First-principles data

[r2SCAN+rVV10] amorphous HfO2 with 6.7 OH/nm², reaction O-H* + HfCl4 → O-HfCl3* + HCl at a full inhibitor layer of 1,2,4-triazole (bound by triazole + OH* → C2H2N3* + H2O; 4.2 per nm²), less one molecule per cell,, lateral cell area: 1.19 nm² (remark: not checked against measurements; an unconfirmed saddle; one patch of a glass that a learned potential made): ETS − E(separated reactants) = -0.20 eV, activation energy from the adsorbed state = 1.21 eV, inhibitor-induced shift in transition-state energy (inhibited minus uninhibited surface, each at its best site) = 1.45 eV
[transition-state theory on r2SCAN+rVV10] amorphous SiO2 with 4.1 OH/nm², reaction O-H* + Y(MeCp)3 → O-Y(MeCp)2* + MeCpH (Y(MeCp)3 = tris(methylcyclopentadienyl)yttrium) at a full inhibitor layer of (dimethylamino)trimethylsilane (bound by SiMe3(NMe2) + H* → SiC3H9* + C2H7N; 2.8 per nm²), lateral cell area 1.45 nm², under 10 Pa of gas (remark: not checked against measurements; a product has no bond to the surface, and might desorb; a spectator ligand has slipped on or left its metal; one patch of a glass that a learned potential made; other bonds change too; the slab has a lower form; with estimated vibrations): log10 kr (reverse reaction, kr in s⁻¹) at 250 °C = 7.5
[transition-state theory on r2SCAN+rVV10] clean TiN(100), reaction [C4H10Si]H* + MoO2Cl2 → [C4H10Si]MoO2Cl* + HCl at a full inhibitor layer of butylsilane (bound by SiH3(nBu) → SiC4H11* + ½ H2; 5.6 per nm²), lateral cell area 1.78 nm², under 10 Pa of gas (remark: not checked against measurements; from a constrained structure, not a true saddle; the reference layer relaxed to a lower form; the top may be a constrained point on the way into the layer; with estimated vibrations): log10 A (s⁻¹), reaction from the adsorbed state, 400 °C = 12.2, lg(k/s⁻¹) for the reaction starting from the adsorbed state, 400 °C = -10.5